Simulation summary

Cu<sub>0.375</sub>Ag<sub>0.625</sub>AlSe<sub>2</sub> [#122], chemically disordered alloy
functional: r²SCAN
average Cu–Se nearest-neighbor distance: 2.45 Å
average Ag–Se nearest-neighbor distance: 2.64 Å

CuAl<sub>0.233</sub>Rh<sub>0.767</sub>O<sub>2</sub> [#166], chemically disordered alloy
functional: r²SCAN
average Al–O nearest-neighbor distance: 1.92 Å
average Rh–O nearest-neighbor distance: 2.05 Å

SrRh<sub>0.5</sub>Ir<sub>1.5</sub> [#227], chemically disordered alloy
functional: r²SCAN
average first-neighbour Rh–Rh interatomic distance: 2.74 Å
average Rh–Ir nearest-neighbor distance: 2.75 Å
average first-neighbour Ir–Ir interatomic distance: 2.71 Å

Ta5Si1.5Ge1.5 [I4/mcm], random alloy
functional: r²SCAN
average Ta–Si nearest-neighbor distance: 2.67 Å
average Ta–Ge nearest-neighbor distance: 2.70 Å
average first-neighbour Si–Si interatomic distance: 2.42 Å
average Si–Ge nearest-neighbor distance: 2.47 Å
average first-neighbour Ge–Ge interatomic distance: 2.52 Å

CuGaTe<sub>0.208</sub>S<sub>1.792</sub> [#122], chemically disordered alloy
functional: r2SCAN+rVV10
average Cu–Te nearest-neighbor distance: 2.53 Å
average Cu–S nearest-neighbor distance: 2.29 Å
average Ga–Te nearest-neighbor distance: 2.55 Å
average Ga–S nearest-neighbor distance: 2.30 Å

Te<sub>0.933</sub>S<sub>0.067</sub> [#152], chemically disordered alloy
functional: r2SCAN+rVV10
average first-neighbour Te–Te interatomic distance: 2.85 Å
average Te–S nearest-neighbor distance: 2.49 Å

WTe<sub>1.933</sub>S<sub>0.067</sub> [#194], chemically disordered alloy
functional: r2SCAN+rVV10
average W–Te nearest-neighbor distance: 2.72 Å
average W–S nearest-neighbor distance: 2.41 Å

ZnAl<sub>0.25</sub>Ga<sub>1.75</sub>O<sub>4</sub> [#227], chemically disordered alloy
functional: r²SCAN
average Al–O nearest-neighbor distance: 1.93 Å
average Ga–O nearest-neighbor distance: 1.99 Å

Sr<sub>0.65</sub>Ca<sub>0.35</sub>WO<sub>4</sub> [#88], chemically disordered alloy
functional: r²SCAN
average Sr–O nearest-neighbor distance: 2.58 Å
average Ca–O nearest-neighbor distance: 2.50 Å

Fe<sub>0.5</sub>Rh<sub>1.5</sub>O<sub>3</sub> [#167], chemically disordered alloy
functional: r2SCAN+U
average Fe–O nearest-neighbor distance: 2.04 Å
average Rh–O nearest-neighbor distance: 2.05 Å

Hf<sub>0.111</sub>Zr<sub>0.889</sub>Se<sub>2</sub> [#164], chemically disordered alloy
functional: r2SCAN+rVV10
average Hf–Se nearest-neighbor distance: 2.67 Å
average Zr–Se nearest-neighbor distance: 2.69 Å

Hf<sub>0.481</sub>Ti<sub>0.519</sub>Se<sub>2</sub> [#164], chemically disordered alloy
functional: r2SCAN+rVV10
average Hf–Se nearest-neighbor distance: 2.65 Å
average Ti–Se nearest-neighbor distance: 2.57 Å